formula  symmetry  method  result
Ag2Cr3SbS8  #166  r2SCAN  mean on-site force constant Φii of Ag 67 N/m; mean on-site force constant Φii of Cr 181 N/m; mean on-site force constant Φii of Sb 190 N/m; mean on-site force constant Φii of S 143 N/m
MgZnS2  Pmc21  r2SCAN  mean on-site force constant Φii of Mg 117 N/m; mean on-site force constant Φii of Zn 105 N/m; mean on-site force constant Φii of S 140 N/m
NaBa3IrO6  #167  r2SCAN  mean on-site force constant Φii of Na 64 N/m; mean on-site force constant Φii of Ba 104 N/m; mean on-site force constant Φii of Ir 612 N/m; mean on-site force constant Φii of O 139 N/m
TaIr7  #225  r2SCAN  mean on-site force constant Φii of Ta 221 N/m; mean on-site force constant Φii of Ir 238 N/m
Hf3Ge  #86  r2SCAN  mean on-site force constant Φii of Hf 142 N/m; mean on-site force constant Φii of Ge 170 N/m
LiSrSb  Pnma  r²SCAN+rVV10  mean on-site force constant Φii of Li 37 N/m; mean on-site force constant Φii of Sr 63 N/m; mean on-site force constant Φii of Sb 74 N/m
NiPdV2O8  P-3m1  r²SCAN+U  mean on-site force constant Φii of Ni 183 N/m; mean on-site force constant Φii of Pd 578 N/m; mean on-site force constant Φii of V 701 N/m; mean on-site force constant Φii of O 257 N/m
cubic SiP2  -  r2SCAN  mean on-site force constant Φii of Si 163 N/m; mean on-site force constant Φii of P 207 N/m
Cs3Ho2Br9  R-3c  r²SCAN+rVV10  mean on-site force constant Φii of Cs 18 N/m; mean on-site force constant Φii of Ho 159 N/m; mean on-site force constant Φii of Br 56 N/m
CdSnSbP  #24  r²SCAN+rVV10  mean on-site force constant Φii of Cd 84 N/m; mean on-site force constant Φii of Sn 154 N/m; mean on-site force constant Φii of Sb 137 N/m; mean on-site force constant Φii of P 136 N/m
Mg3HgO4  #65  r2SCAN  mean on-site force constant Φii of Mg 136 N/m; mean on-site force constant Φii of Hg 170 N/m; mean on-site force constant Φii of O 144 N/m
NiCo5O12  #2  r²SCAN+U+rVV10  mean on-site force constant Φii of Ni 598 N/m; mean on-site force constant Φii of Co 536 N/m; mean on-site force constant Φii of O 265 N/m
TiW3  #71  r2SCAN  mean on-site force constant Φii of Ti 199 N/m; mean on-site force constant Φii of W 272 N/m
anti-Th3P4-type Nd4Sb3  -  r²SCAN+rVV10  mean on-site force constant Φii of Nd 83 N/m; mean on-site force constant Φii of Sb 101 N/m
Sr2Sn3O8  #186  r2SCAN  mean on-site force constant Φii of Sr 142 N/m; mean on-site force constant Φii of Sn 395 N/m; mean on-site force constant Φii of O 189 N/m
Li2Fe3SnO8  #9  r²SCAN+U  mean on-site force constant Φii of Li 82 N/m; mean on-site force constant Φii of Fe 270 N/m; mean on-site force constant Φii of Sn 364 N/m; mean on-site force constant Φii of O 191 N/m